1. Ba3Pt8In (R3m): r2SCAN L* value 79, a* coordinate in CIELAB color space 0.00, b* coordinate in CIELAB colour space 5, C* (CIELAB color) 5
2. LaNi4Si (Cmmm, #65): r2SCAN mean Bader atomic volume of lanthanum 19.0 Å^3, mean Bader atomic volume of nickel 13.0 Å^3, mean Bader atomic volume of silicon 13.8 Å^3
3. SrBiNpO6 (P-31c, #163): r2SCAN E_above_hull 114 meV/atom, crystal binding energy relative to isolated atoms 5.27 eV/atom, volumetric mass density 6.98 g cm⁻³, formation enthalpy with spin-orbit coupling -2.422 eV/atom
4. KScVCl6 (P-31c, #163): HSE06 calculated direct band gap 3.41 eV
5. LiSr2LaTe4 (P2/m, #10): r2SCAN+rVV10 CBM effective mass 0.44 mₑ
6. LaGaSi (P3m1, #156): r2SCAN principal EFG component V_zz at the La site 5.16 ×10²¹ V/m², EFG asymmetry (La) 0.00, size of the La NMR quadrupolar coupling C_Q 25.7 MHz, highest NQR transition frequency for La 5.51 MHz, principal EFG component V_zz at the Ga site -2.01 ×10²¹ V/m², EFG asymmetry (Ga) 0.00
7. CaAu2F12 (P-4m2, #115): r2SCAN + SOC electronic band gap at the r2SCAN+SOC level 2.09 eV
8. dipalladium silicide (Pd2Si) (P4/nmm, #129): r2SCAN calculated bandgap energy 0.0 eV [expt.: Pd2Si (P-62m): band gap 0 eV (a metal, no gap)]
9. CsTlVCl6 (C2, #5): r2SCAN+U+rVV10 conduction-band density-of-states effective mass 9.5 mₑ, effective conduction band density of states (300 K) 7.4e+20 per cm³, gap to the next-higher conduction band in the same spin channel 0.03 eV, absolute energy difference between the majority- and minority-spin conduction band edges 0.90 eV, effective mass (holes) 1.6 mₑ, hole density-of-states effective mass 3.1 mₑ
10. C28H28CoN2O12 (P-1, #2): r2SCAN+rVV10 number of 2p electrons per nitrogen atom in filled states 2.6, DOS-weighted average of E − E_VBM over occupied N 2p states -7.36 eV, number of 1s electrons per hydrogen atom in filled states 0.6, DOS-weighted average of E − E_VBM over occupied H 1s states -7.26 eV, number of 3d electrons per cobalt atom in filled states 7.2, DOS-weighted average of E − E_VBM over occupied Co 3d states -1.78 eV
11. TmLuCu2O2Se2 (P4mm): r2SCAN average Bader charge of Tm 2.12 e, average Bader charge of Lu 2.13 e, average Bader charge of Cu 0.35 e, average Bader charge of O -1.40 e, average Bader charge of Se -1.07 e
12. Fe5Co6Si (Immm, #71): r2SCAN (remark: metallic, and in good metals electrons carry most of the heat) B/G ratio 1.70, longitudinal speed of sound 6.70 km/s, shear wave velocity 3.85 km/s, Debye-averaged speed of sound 4.27 km/s, characteristic Debye temperature Θ 567 K, minimum phonon thermal conductivity 1.6 W m⁻¹ K⁻¹
13. KPbTaSe4 (P2_1/m, #11): r2SCAN+rVV10 principal EFG component V_zz at the K site -0.41 ×10²¹ V/m², EFG asymmetry (K) 0.26, size of the K NMR quadrupolar coupling C_Q 0.600 MHz, highest NQR transition frequency for K 0.303 MHz, principal EFG component V_zz at the Pb site 22.3 ×10²¹ V/m², EFG asymmetry (Pb) 0.28
14. Sr2In7 (P-3m1, #164): r2SCAN ħω_p 4.73 eV, Fermi-surface rms average of v_F 7.72 ×10⁵ m/s, ρλ 18.1 ×10⁻¹⁶ Ω m², minimum unscreened plasma frequency 3.42 eV, largest intraband plasma frequency 5.27 eV, product of resistivity and electron mean free path along the most favourable axis 15.0 ×10⁻¹⁶ Ω m²
15. Ho (R-3m): r2SCAN non-4f contribution to the total magnetic moment 0.00 μB per formula unit
16. BaPu(BO3)2 (R-3, #148): HSE06 calculated bandgap energy 2.9 eV